Simulation summary

According to PBE, Sb3As (R-3m) has an enthalpy of mixing ΔH_mix with respect to pure R3̄m antimony and R3̄m arsenic of 14.71 meV/atom.